## Mg4Rh7As6 (Im-3m)
r2SCAN, from the optical spectrum results
intraband plasma frequency: 2.57 eV

## Mg2Pd5Sn (Pbam)
r2SCAN, from the optical spectrum results
intraband plasma frequency: 3.72 eV

## rock-salt terbium monosulfide
r2SCAN, from the optical spectrum results
intraband plasma frequency: 7.06 eV

## Mn12Ge5 (R32)
r2SCAN, from the optical spectrum results
intraband plasma frequency: 1.58 eV

## Mg5Ga6 (Cmmm)
r2SCAN, from the optical spectrum results
intraband plasma frequency: 6.07 eV

## Sc2TiIr5B2 (P4/mbm)
r2SCAN, from the optical spectrum results
intraband plasma frequency: 3.46 eV

## Ca5Pd6Ge6 (Im-3m)
r2SCAN, from the optical spectrum results
intraband plasma frequency: 3.90 eV

## NbVC2 (R-3m)
r2SCAN, from the optical spectrum results
intraband plasma frequency: 5.41 eV

## Y3TeSe3 (I4132)
r2SCAN, from the optical spectrum results
intraband plasma frequency: 2.43 eV

## κ-Hf9Mo4Fe
r2SCAN, from the optical spectrum results
intraband plasma frequency: 2.12 eV

## Ti2Nb5Mo4 (I4/mmm)
r2SCAN, from the optical spectrum results
intraband plasma frequency: 6.00 eV

## Ti4GaC3 (P63/mmc)
r2SCAN, from the optical spectrum results
intraband plasma frequency: 3.15 eV

## GeSb3Te6 (R3)
r2SCAN, from the optical spectrum results
intraband plasma frequency: 1.95 eV

## Ca7Sb3N2 (I4/mmm), wavelength: 633, thickness: 10
PBEsol, from the optical spectrum results
intraband plasma frequency: 2.06 eV

## Heusler Rh2MnGe
r2SCAN, from the optical spectrum results
intraband plasma frequency: 4.72 eV

## Mn4FeGe3 (P-31m)
r2SCAN, from the optical spectrum results
intraband plasma frequency: 2.81 eV